Compound, Space group, Case, Functional, Remark, Result
InAsS3, -, "neutral sulfur monovacancy (V_S) (next to 1 As and 2 In) in a sheet, 20-atom supercell", mBEEF, doubtful, ionization energy 5.9 eV
Ba3Sr2Sb3, P63/mcm, "neutral Sb vacancy, 32-atom cell", HSE06, -, density of states within about 0.4 eV of the Fermi level 0.404 states/eV per atom